Computed values

Calculations on Mo on V's site in Cu6NbVTe8 (P-42m) with HSE (remark: further charges may be stable) yield a transition level above valence band (+1/-1) of 0.60 eV and a transition level below conduction band (+1/-1) of 0.75 eV.